First-principles data

TiNaSe2 (space group R-3m, no. 166)
functional: the relaxation of a second structure type (r²SCAN)
Eg (DFT, chalcopyrite structure): 0.13 eV